the reaction SiH2Cl2* → SiH2Cl* + Cl* on Si-terminated C54-TiSi2(111) precovered with 8.8 Si per nm², 1.36 nm² cell by rev-vdW-DF2 => Cl–Si distance in the transition state, breaking bond 2.38 Å, transition-state imaginary-mode wavenumber with immobile slab atoms, sign dropped 202 1/cm, total net Bader charge of the adsorbed species in the TS geometry -0.18 e, change in forward activation energy on including zero-point energy -0.03 eV
the reaction SiBr2Cl* → SiBr2* + Cl* on Si-terminated tetragonal MoSi2(112) by rev-vdW-DF2 (remark: the saddle has no imaginary mode on a rigid slab) => Cl–Si distance in the transition state, breaking bond 2.54 Å, total net Bader charge of the adsorbed species in the TS geometry -0.64 e, change in forward activation energy on including zero-point energy -0.02 eV
reaction cyclo[CH(SiCl2)CHCHCHCH]* → cyclo[CH(SiCl)CHCHCHCH]* + Cl* on Si-terminated Mo3Si(110) by rev-vdW-DF2 => Cl–Si distance in the transition state, breaking bond 3.81 Å, transition-state imaginary-mode wavenumber with immobile slab atoms, sign dropped 31 1/cm, total net Bader charge of the adsorbed species in the TS geometry -1.91 e, change in forward activation energy on including zero-point energy -0.02 eV
SiHCl2* -> SiHCl* + Cl* on RhSi(011) with the MnP structure, Si-terminated, in the b < a < c setting by rev-vdW-DF2 => Cl–Si distance in the transition state, breaking bond 2.40 Å, transition-state imaginary-mode wavenumber with immobile slab atoms, sign dropped 28 1/cm, total net Bader charge of the adsorbed species in the TS geometry -0.10 e, change in forward activation energy on including zero-point energy -0.01 eV
the reaction SiClI* → SiI* + Cl* on Si-terminated tetragonal WSi2(112) by rev-vdW-DF2 => Cl–Si distance in the transition state, breaking bond 2.29 Å, transition-state imaginary-mode wavenumber with immobile slab atoms, sign dropped 71 1/cm, total net Bader charge of the adsorbed species in the TS geometry -0.35 e, change in forward activation energy on including zero-point energy -0.02 eV
surface decomposition of SiBrCl3* to SiBrCl2* + Cl* on the Si termination of Mo5Si3(110) by rev-vdW-DF2 => Cl–Si distance in the transition state, breaking bond 2.23 Å, transition-state imaginary-mode wavenumber with immobile slab atoms, sign dropped 77 1/cm, total net Bader charge of the adsorbed species in the TS geometry -0.28 e, change in forward activation energy on including zero-point energy -0.02 eV
reaction cyclo[CH(SiCl)CHCHCHCH]* → cyclo[CH(Si)CHCHCHCH]* + Cl* on Si-terminated TiSi(210) (axes b < c < a) by rev-vdW-DF2 => Cl–Si distance in the transition state, breaking bond 2.96 Å, transition-state imaginary-mode wavenumber with immobile slab atoms, sign dropped 62 1/cm, total net Bader charge of the adsorbed species in the TS geometry -0.72 e, change in forward activation energy on including zero-point energy -0.02 eV
reaction SiCl3* → SiCl2* + Cl* on Si-terminated ZrSi2(021) (axes c < a < b) by rev-vdW-DF2 (remark: the barrier may be too low, as DFT didn't follow the whole path) => Cl–Si distance in the transition state, breaking bond 2.75 Å, transition-state imaginary-mode wavenumber with immobile slab atoms, sign dropped 43 1/cm, total net Bader charge of the adsorbed species in the TS geometry -0.79 e, change in forward activation energy on including zero-point energy -0.03 eV
surface decomposition of SiBr2Cl* to SiBr2* + Cl* on the Si termination of NbSi2(10-12) by rev-vdW-DF2 => Cl–Si distance in the transition state, breaking bond 2.40 Å, transition-state imaginary-mode wavenumber with immobile slab atoms, sign dropped 23 1/cm, total net Bader charge of the adsorbed species in the TS geometry -0.63 e, change in forward activation energy on including zero-point energy -0.01 eV
SiClI3* ⟶ SiI3* + Cl* at the Ni-terminated (100) facet of δ-phase Ni2Si (lattice constants b < a < c) by rev-vdW-DF2 (remark: DFT didn't follow the whole path) => Cl–Si distance in the transition state, breaking bond 2.06 Å, transition-state imaginary-mode wavenumber with immobile slab atoms, sign dropped 8 1/cm, total net Bader charge of the adsorbed species in the TS geometry 0.07 e, change in forward activation energy on including zero-point energy 0.00 eV
conversion of the ring species cyclo[CH(SiCl)CHCHCHCH]* to cyclo[CH(Si)CHCHCHCH]* with release of Cl* onto Co/Si-terminated CoSi(100) by rev-vdW-DF2 (remark: the saddle has no imaginary mode on a rigid slab; the saddle is mainly another motion than the bond's breaking) => Cl–Si distance in the transition state, breaking bond 3.97 Å, total net Bader charge of the adsorbed species in the TS geometry -0.31 e, change in forward activation energy on including zero-point energy -0.01 eV